r2SCAN run on tetragonal ZrCoGe (P4/nmm, #129) finished: lowest optical phonon at the zone centre (negative if imaginary) = 121.4 cm⁻¹
HSE06 run on ZrNbSn2Sb2 (P4mm), on the lattice of ZrNbGe2Sb2 finished: lowest optical phonon at the zone centre (negative if imaginary) = 100.5 cm⁻¹
r2SCAN run on zinc-blende GaAs, +3.6% strain along [111], no Poisson relaxation finished: lowest optical phonon at the zone centre (negative if imaginary) = 245.2 cm⁻¹
PET-OMat-S+D3(BJ) (machine-learned potential) run on monoclinic W2SnS3Se3 (Cm, #8), biaxially strained by +0.8% in the (001) plane finished: lowest optical phonon at the zone centre (negative if imaginary) = 55.68 cm⁻¹
PBEsol run on tetragonal V2AgPd5 (I4/mmm, #139), in the V2NiPd5 lattice finished: lowest optical phonon at the zone centre (negative if imaginary) = 68.04 cm⁻¹
PBEsol run on trigonal Sc2HfCu2 (P-3m1, #164) finished: lowest optical phonon at the zone centre (negative if imaginary) = 109.3 cm⁻¹
PET-MAD-S 1.6+D3(BJ) (machine-learned potential) run on NaLi2Zr3Rh3Sn3 (Imm2), at 3 GPa finished: lowest optical phonon at the zone centre (negative if imaginary) = 82.11 cm⁻¹
PBEsol run on orthorhombic YGaAl3N5 (Imm2, #44) finished: lowest optical phonon at the zone centre (negative if imaginary) = 87.43 cm⁻¹, mean electronic relative permittivity = 5.697, long-wavelength refractive index (mean over directions) = 2.387
HSE06 run on trigonal BaMoBiO6 (P312, #149) finished: lowest optical phonon at the zone centre (negative if imaginary) = 44.60 cm⁻¹
HSE06 run on monoclinic RuAsTe (P2_1/c, #14), [100], [010] shear strain component = +1.8% finished: lowest optical phonon at the zone centre (negative if imaginary) = 103.6 cm⁻¹
PBEsol run on ScIr3Al2 (P4/mmm) finished: lowest optical phonon at the zone centre (negative if imaginary) = 89.60 cm⁻¹, resistivity from phonons at 300 K (in the basal plane) = 6.729 μΩ cm, resistivity from phonons at 300 K (along c) = 17.89 μΩ cm, electron-phonon coupling constant λ = 0.193, electrons' mean free path at 300 K = 46.87 nm
r2SCAN run on tetragonal YScCu2O2S2 (P4mm, #99) finished: lowest optical phonon at the zone centre (negative if imaginary) = 35.54 cm⁻¹, mean electronic relative permittivity = 7.067, long-wavelength refractive index (mean over directions) = 2.658
PET-OMat-S (machine-learned potential) run on monoclinic KTlTeSe4 (Cm, #8) finished: lowest optical phonon at the zone centre (negative if imaginary) = 31.77 cm⁻¹
r2SCAN run on KLiMgTe2 (P3m1) finished: lowest optical phonon at the zone centre (negative if imaginary) = 58.28 cm⁻¹, mean electronic relative permittivity = 4.394, long-wavelength refractive index (mean over directions) = 2.096, birefringence (extraordinary less ordinary index) = -0.062
r2SCAN run on rhombohedral Pb4MgS5 (R-3m, #166), P = 0.5 GPa finished: lowest optical phonon at the zone centre (negative if imaginary) = 32.88 cm⁻¹
HSE06 run on rhombohedral Cd3BeSeTe3 (R3m, #160) finished: lowest optical phonon at the zone centre (negative if imaginary) = 25.69 cm⁻¹
r2SCAN run on Mg2NiAg3 (R-3m) finished: lowest optical phonon at the zone centre (negative if imaginary) = -27.44 cm⁻¹
rVV10 run on orthorhombic BFCl2 (Cmcm, #63), P = 6 GPa finished: lowest optical phonon at the zone centre (negative if imaginary) = 76.53 cm⁻¹
MACE-MPA-0 (machine-learned potential) run on cubic LiCo2Si (Fm-3m, #225), in the LiRh2Si lattice finished: lowest optical phonon at the zone centre (negative if imaginary) = 147.5 cm⁻¹
HSE06 run on tetragonal TaZn2Al (P4/mmm, #123) finished: lowest optical phonon at the zone centre (negative if imaginary) = 151.3 cm⁻¹
LDA run on cubic Mg6TiO8 (Fm-3m, #225) finished: lowest optical phonon at the zone centre (negative if imaginary) = 197.7 cm⁻¹, mean electronic relative permittivity = 3.553, long-wavelength refractive index (mean over directions) = 1.885, birefringence (extraordinary less ordinary index) = 0.000
r2SCAN run on tetragonal Pt4Ag6LiAu (I4/mmm, #139) finished: lowest optical phonon at the zone centre (negative if imaginary) = 45.25 cm⁻¹
PET-MAD-S 1.6 (machine-learned potential) run on tetragonal RuPt2CuAl2 (P-4m2, #115) finished: lowest optical phonon at the zone centre (negative if imaginary) = 75.39 cm⁻¹
MACE-MPA-0 (machine-learned potential) run on trigonal Ta2Si (P-3m1, #164), biaxially strained by -1% in the (10-10) plane finished: lowest optical phonon at the zone centre (negative if imaginary) = 92.29 cm⁻¹
PBEsol run on monoclinic NaSr2AcTe2Se2 (P2/m, #10), ε_[010] = +1%, uniaxial finished: lowest optical phonon at the zone centre (negative if imaginary) = 42.72 cm⁻¹
PBEsol run on tetragonal MgAg2GeS4 (I-42m, #121) finished: lowest optical phonon at the zone centre (negative if imaginary) = 48.82 cm⁻¹
PET-OMat-S (machine-learned potential) run on tetragonal InGaB2N4 (I-42m, #121) finished: lowest optical phonon at the zone centre (negative if imaginary) = 194.0 cm⁻¹, mean lattice thermal conductivity at 300 K = 24.70 W/(m K), lattice thermal conductivity across the c axis at 300 K = 25.08 W/(m K), lattice thermal conductivity along the c axis at 300 K = 23.95 W/(m K), mean lattice thermal conductivity at 300 K with a single isotope of each element = 25.08 W/(m K)
r²SCAN+rVV10 run on trigonal Ge6SSeTe4 (P3m1, #156), biaxially strained by -1% in the (0001) plane finished: lowest optical phonon at the zone centre (negative if imaginary) = 32.67 cm⁻¹
PET-OMat-S+D3(BJ) (machine-learned potential) run on tetragonal AuCd2AlS4 (I-42m, #121) finished: lowest optical phonon at the zone centre (negative if imaginary) = -31.24 cm⁻¹
r2SCAN run on MgAl2Te4 (P-42m) finished: lowest optical phonon at the zone centre (negative if imaginary) = 64.44 cm⁻¹, mean lattice thermal conductivity at 300 K = 7.614 W/(m K), lattice thermal conductivity across the c axis at 300 K = 9.062 W/(m K), lattice thermal conductivity along the c axis at 300 K = 4.717 W/(m K), mean lattice thermal conductivity at 300 K with a single isotope of each element = 7.958 W/(m K)
PBEsol run on PtNi (R-3m) finished: lowest optical phonon at the zone centre (negative if imaginary) = 134.8 cm⁻¹
r2SCAN run on rhombohedral GaGePb (R-3m, #166) finished: lowest optical phonon at the zone centre (negative if imaginary) = 28.12 cm⁻¹